DFT results

At the r²SCAN level, the (102) surface of La2BiO2 [I4/mmm] shows a WF of 3.07 eV.

According to r²SCAN, ScSbO₄ [I4₁md] (temperature: 300) has a max. principal κ_L (300 K, BTE, r2SCAN) of 22.10 W m-1 K-1, an average LTC at 300 K excluding isotope scattering, from r2SCAN Boltzmann transport calculations of 19.72 W m-1 K-1, a four-phonon contribution to the total scattering rate of heat-carrying phonons at 300 K (BTE, r2SCAN) of 2.9 %, a phonon MFP at 50% of cumulative κ_L at 300 K from the Boltzmann transport equation with r2SCAN of 74.6 nm, a lattice thermal conductivity along the a axis at 300 K from the Boltzmann transport equation with r2SCAN of 18.42 W m-1 K-1 and a κ_L along b at 300 K (r2SCAN, phonon BTE) of 18.42 W m-1 K-1.